crystal & space group & case & method & remark & result \\
\hline
bare (0001) surface of hexagonal La$_{2}$O$_{3}$ & - & reaction La(CH3COO)* + CH3COOH(g) → La(CH3COO)2* + H* (on O) at a top La atom (originally bonded to 6 O), 1.20 nm² surface cell & r2SCAN+rVV10 & not checked against measurements & reaction energy of the ligand's uptake -2.20 eV \\
Si(100)-(2×1), with one H on each dimer atom & - & one impact of a neutral 50 eV Ar atom, incident at 75° from the normal, on a line that passes 1.98 Å from H 1.4 Å above the top and 1.01 Å from H 1.4 Å above the top, slab at 0 K, at the moment of the greatest force on the projectile & r2SCAN molecular dynamics & one trajectory, not a mean & force on the projectile 5.9 eV/Å; distance from the projectile to the nearest H atom 1.68 Å; depth of the projectile (below the host's highest atom, negative above it) -2.56 Å; kinetic energy of the projectile 46.26 eV \\
one adsorbed silver atom at a step with a triangular microfacet (B type) on the (111) surface of gold & - & - & transition-state theory on PBEsol with r2SCAN+rVV10's prefactor & the same calculation in r2SCAN+rVV10 missed its lab check on barriers; only a scale, as the barrier is under 3 kT & rate per path of hopping on the terrace (100 °C) 9.7e+10 s⁻¹; rate per path of hopping on the terrace (250 °C) 2e+11 s⁻¹; rate per path of hopping on the terrace (400 °C) 3.1e+11 s⁻¹ \\
an O vacancy in amorphous In-Nb oxide (In:Nb = 5:1) & - & mean over sites & DFT-HSE06 & a learned potential made the glass; not checked against measurements; the RPA puts such levels lower in energy; single trapped electrons weren't searched, and may be lower in hybrids; some of its traps are shallow in r2SCAN, and may ionise in a larger cell; at some sites another trap is over 1 eV lower & transition level below conduction band (+2/0) -0.28 eV; transition level below conduction band (+2/0, after any downhill hop at each charge) -0.31 eV \\
tetragonal rutile SnO$_{2}$ & - & bismuth substituting for tin (Bi$_\text{Sn}$), charge 0, spin 1/2, about D2h symmetry, nucleus: O with 2 Sn at 2.05 Å and 1 Bi at 2.18 Å, 2.18 Å from the atom with the most spin, mean of 4 alike & DFT-HSE06 & - & net p spin on the atom (in its PAW sphere) 0.094 electrons \\
Ta & Im$\bar{3}$m & solute Rh atoms & PBEsol on r2SCAN geometries & the same calculation in r2SCAN missed its lab check on differences between solutes & equilibrium activation energy of diffusion by vacancies, from its most stable site 4.71 eV \\
ZrSiO$_{4}$ & I4$_{1}$/amd & fluorine substituting for oxygen (F$_\text{O}$), total magnetic moment 1 μB for q = 0 and 0 μB for q = -1, metastable configuration at q = 0 & DFT-r2SCAN & one charge is never the lowest (negative U); such barriers missed their lab check, and real ones can be far lower & classical capture barrier from the configuration-coordinate curves (electron capture at charge 0) 0.01 eV; Marcus capture barrier (electron capture at charge 0) 0.01 eV; classical capture barrier from the configuration-coordinate curves (hole capture at charge -1) 1.07 eV; Marcus capture barrier (hole capture at charge -1) 0.81 eV \\
Si-Ge bond breaking by HF$_{2}$⁻(aq) in SiGe modeled as a Si(GeH$_{3}$)(SiH$_{3}$)(OH)-GeH$_{3}$ cluster & - & 3 additional explicit H₂O, etchant at 1 mol L⁻¹, associative reaction path & PBE0-D3(BJ)/SMD//B3LYP-D4 & this method missed its lab check; the change with temperature is unreliable; ωB97M-V's barriers for Ge and SiGe are far above those from measured etch rates & log10 of the Eyring rate per bond in s⁻¹ (80 °C, 1 mol/L of etchant) 1.8 \\
wurtzite ZnO with 4.17% Na and 4.17% Al on the cation sublattice & - & cell relaxed to zero stress, single Zn$_{44}$Na$_{2}$Al$_{2}$O$_{48}$ SQS, lowest-energy polarization inversion path found with no imposed uniformity, 48 f.u. & DFT-r2SCAN & not checked against measurements & switching barrier 53.5 meV per formula unit \\
Ru substituting for Sc at the coincidence interface of Al3Sc(111) with Ta-terminated WC-type TaN(0001) & - & one solute atom per 0.87 nm², matched at 1:4 surface cells, rotated by 0°, TaN strained by -1.6% and -1.6% & DFT-r2SCAN & this method missed its lab check; an idealized interface, with no sites tried inside the TaN; the host has moments that may be an artifact; the conductor would break within itself first & Rice-Wang change in the work of separation per solute atom (negative if embrittling) (solute on the Al3Sc fracture surface) -0.17 eV; change in the work of separation per area (solute on the Al3Sc fracture surface) -0.03 J/m² \\
H-adsorbed GaN(10$\bar{1}$0) (θ = 8.1 H/nm², initially adsorbate-free surface) & - & reaction 1/2 H2(g) → H(surface), 0.99 nm² surface cell & rev-vdW-DF2//r2SCAN+rVV10 & not checked against measurements & mean reaction energy (from zero up to this coverage) -0.89 eV; mean reaction energy (from 6.1 per nm² up to this coverage) -0.92 eV \\
ferroelectric orthorhombic HfO$_{2}$ & - & tungsten substituting for hafnium (W$_\text{Hf}$), charge +1, spin 1/2, about C1 symmetry, nucleus: Hf with 7 O at 2.03 to 2.26 Å, 3.48 Å from the atom with the most spin & PBEsol on HSE06 geometries & hardly checked against measurements for such a metal; the electron may be partly the host's own; the isotropic part lacks core polarization & isotropic ¹⁷⁷Hf hyperfine coupling a 8.96 MHz; axial ¹⁷⁷Hf hyperfine coupling b (A∥ = a + 2b) 0.39 MHz \\
amorphous In2O3 & - & In atom (bonded to 5 O and 1 H; to 6 O without the defect; 2.20 Å from the defect) at an O vacancy holding one H (charge +1; as H on metal; the missing O was bonded to 4 In; nearest metals In at 2.0 Å, In at 2.1 Å, In at 2.2 Å, In at 2.9 Å and In at 3.5 Å) & DFT-r2SCAN & not checked against measurements; a learned potential made the glass; without the cell's charged background, about 0.2 eV higher per unit of positive charge; with the core hole its sign may differ & initial-state In 1s binding-energy shift (relative to its element's mean in the defect-free film) 0.63 eV; initial-state In 1s binding-energy shift (relative to the same atom without the defect) 0.38 eV \\
RuAl & Pm$\bar{3}$m & niobium substituting for aluminum (Nb$_\text{Al}$) & PBEsol on r2SCAN geometries & not checked against measurements & solution energy (against bulk Nb and bulk Al) -0.12 eV \\
diamond (C) & - & pair made of a vacancy and a substitutional aluminum atom (Vac$_\text{C}$–Al$_\text{C}$), charge 0, spin 1/2, about Cs symmetry, nucleus: C with 3 C at 1.51 to 1.53 Å and 1 Al at 1.98 Å, 4.04 Å from the atom with the most spin & r2SCAN on HSE06 geometries & in a test radical the isotropic part was over 25% off the all-electron value & isotropic ¹³C hyperfine coupling a 65.2 MHz; axial ¹³C hyperfine coupling b (A∥ = a + 2b) 19.5 MHz \\
amorphous In-Zn-O with In:Zn = 2:1 & - & O atom (bonded to 3 In and 1 Zn at 1.94 to 2.33 Å), non-defective cell, melt-quench realization 3 & r2SCAN with semicore states & such values missed their lab check; a learned potential made the glass; the sign means little, as η is near 1 & quadrupole coupling C_Q of ¹⁷O 2.11 MHz \\
amorphous Ga-Zn-O with Ga:Zn = 1:5 & - & O atom (bonded to 1 Ga and 3 Zn; to 1 Ga and 2 Zn without the defect; 3.26 Å from the defect) at an O vacancy holding one H (charge -1; as H on metal; the missing O was bonded to 4 Zn; nearest metals Zn at 1.6 Å, Zn at 1.8 Å, Zn at 2.1 Å, Zn at 2.3 Å and Zn at 3.1 Å) & DFT-r2SCAN & not checked against measurements; a learned potential made the glass; it may ionize in a larger cell; metals trap two of the electrons, and in HSE06 such forms are almost never as stable as charge +1; without the cell's charged background, about 0.2 eV higher per unit of positive charge; with the core hole its sign may differ & initial-state O 1s binding-energy shift (relative to its element's mean in the defect-free film) -0.01 eV; initial-state O 1s binding-energy shift (relative to the same atom without the defect) 0.55 eV \\
Me-amd* + HCOOH* → HMe-amd* + HCOO* on the Co(0001) surface & - & HMe-amd: N,N'-dimethylacetamidine, Me-amd: N,N'-dimethylacetamidinate & harmonic transition-state theory on rev-vdW-DF2 & this method missed its lab check on barriers & log10 of the forward rate constant in s⁻¹ (200 °C, per site at unit coverages) 10.1; log10 of the forward rate constant in s⁻¹ (300 °C, per site at unit coverages) 10.5; log10 of the forward rate constant in s⁻¹ (400 °C, per site at unit coverages) 10.8; log10 of the backward rate constant in s⁻¹ (300 °C, per site at unit coverages) 8.5 \\
near-interface V_O–F defect in the a-Al$_{2}$O$_{3}$/β-Ga$_{2}$O$_{3}$($\bar{2}$01) stack & - & distance from interface 1 into the amorphous Al$_{2}$O$_{3}$: 3.1 Å & DFT-HSE06 & one site in one model; a lower structure may be missing; not checked against measurements & binding energy (positive if bound) relative to interstitial F 5.2 Å into the amorphous Al2O3 (Fermi level at the VBM of β-Ga2O3) 2.55 eV; binding energy (positive if bound) relative to interstitial F 5.2 Å into the amorphous Al2O3 (Fermi level at mid-gap of β-Ga2O3) 2.55 eV; binding energy (positive if bound) relative to interstitial F 5.2 Å into the amorphous Al2O3 (Fermi level at the CBM of β-Ga2O3) 2.55 eV \\
8-formula-unit CaTiO$_{3}$ perovskite supercell with 1 Zn substituted for Ti and 2 La for Ca & - & most favorable arrangement found, cell and ions relaxed, space group P1, referred to pseudo-cubic axes a ≤ b ≤ c & r2SCAN+rVV10 & not checked against measurements & lattice constant a 3.840 Å; lattice constant b 3.851 Å; lattice constant c 3.862 Å; volume per formula unit 57.10 Å³ \\
amorphous In-Ga-Zn-O (In:Ga:Zn = 2:3:1) & - & In atom (neighbours O at 2.09, 2.14, 2.16, 2.21 and 2.47 Å; H at 1.96 Å; nearest metal Zn at 2.97 Å; 1.96 Å from the defect) at interstitial H (charge -1; as H on metal; nearest metals In at 2.0 Å, In at 2.0 Å, Ga at 2.6 Å, Zn at 3.2 Å and In at 3.3 Å) & HSE06 on r2SCAN geometries & such values missed their lab check, which had only other elements; a learned potential made the glass; usually not the lowest form at this charge & quadrupole coupling C_Q of ¹¹⁵In 217 MHz; field-gradient asymmetry η 0.44 \\
amorphous In-Ga-O with In:Ga = 1:2 & - & O atom (bonded to 3 Ga; 3.99 Å from the defect) at an O vacancy (charge 0; the missing O was bonded to 3 In and 1 Ga; nearest metals In at 1.7 Å, Ga at 2.1 Å, In at 2.3 Å, In at 2.4 Å and Ga at 3.0 Å) & HSE06 on r2SCAN geometries & such values missed their lab check; a learned potential made the glass & quadrupole coupling C_Q of ¹⁷O 5.29 MHz \\
the aqueous cleavage of the Si-C bond of Si(OH)3-C2H5 (a cluster model of a low-k film, as made or after a plasma) by HF2⁻ & - & 3 further explicit waters, etchant at 1 mol/L, associative path & ωB97M-V/SMD//B3LYP-D4 & this method missed its lab check & Gibbs energy of the reactant complex relative to the separated reactants (25 °C) 6.9 kJ/mol; Gibbs energy of the first transition state relative to the separated reactants (Si-F forms, 25 °C) 64.4 kJ/mol; Gibbs energy of the intermediate relative to the separated reactants (adduct, 25 °C) 48.3 kJ/mol; Gibbs energy of the second transition state relative to the separated reactants (Si-C breaks and H transfer, 25 °C) 156.0 kJ/mol; Gibbs energy of the product complex relative to the separated reactants (25 °C) -97.6 kJ/mol \\
the reaction CCCH2CH2CH(O)CO* → CCCH2CH2CH(C)O* + O* on Ir(100) & - & - & harmonic transition-state theory on RPBE//rev-vdW-DF2 & - & log10 of the forward rate constant in s⁻¹ (200 °C) -2.5; log10 of the forward rate constant in s⁻¹ (300 °C) 0.1; log10 of the forward rate constant in s⁻¹ (400 °C) 1.9; log10 of the backward rate constant in s⁻¹ (300 °C, per site at unit coverages) 1.0 \\